Calculated properties

[transition-state theory with Eckart tunneling on PBE0-D3(BJ)//ωB97X-D3(BJ)] protolytic elimination of CH4 from Al(CH3)ClF + HF to form AlClF2 in the gas phase (remark: the same calculation in ωB97M-V missed its lab check on rates; overstated, as the saddle lies below the reactants): log10 rate constant (cm3 molecule-1 s-1, 100 °C, high-P limit) = -10.4, log10 rate constant (cm3 molecule-1 s-1, 200 °C, high-P limit) = -10.9, log10 rate constant (cm3 molecule-1 s-1, 300 °C, high-P limit) = -11.3, log10 rate constant (cm3 molecule-1 s-1, 400 °C, high-P limit) = -11.5
[rev-vdW-DF2] bare TiN(100), ordered monolayer of the phosphonic acid C12H24F3O3P (R-PO(OH)2 → RPO3H* + ½ H2, R = 12,12,12-trifluorododecyl), 3.2 molecules per nm², 2 per cell (remark: this kind of calculation missed its lab check): ML thickness (top atom of uncoated substrate to top atom of film, leaving out H) = 13.2 Å
[PBEsol + harmonic transition-state theory on rescaled r2SCAN geometries and vibrations] HfB2 in P6/mmm, C migration by the interstitial mechanism, in the fastest direction, within the (001) plane (remark: not checked against measurements; most of the impurity would be trapped at vacancies, so a measured diffusivity would be lower): log10 of the diffusion coefficient in m²/s at 100 °C = -23.0, log10 of the diffusion coefficient in m²/s at 400 °C = -15.6, log10 of the diffusion coefficient in m²/s at 800 °C = -12.1, activation energy for diffusion from the Arrhenius slope at 400 °C = 1.24 eV, base-10 logarithm of the Arrhenius prefactor for diffusion in m²/s at 400 °C = -6.3
[PW6B95-D3(BJ)//ωB97X-D3(BJ)] abstraction Ga(C2H5)3(g) + NH2(g) → Ga(CH3CH)(C2H5)2(g) + NH3(g): enthalpy of reaction at 298 K = -57.5 kJ mol⁻¹